Calculated properties

When monoclinic Na2Fe2Se3S (C2, #5) is calculated with r²SCAN+rVV10, the magnetic moment is 0.0 μB per atom.
When tetragonal UMn4Al8 (I4/mmm, #139) is calculated with r2SCAN, the calculated band gap is 0.0 eV.
When RbMn4P3 (P4/mmm) is calculated with r²SCAN+rVV10, the largest atomic moment is 3.71 μB, the magnetisation is 0.00 T and the lead of parallel spins over the best other order is -272 meV per magnetic atom.
When rhombohedral CoRh(BO3)2 (R-3, #148) (no spin) is calculated with r²SCAN+U, the volume is 8 Å³ per atom.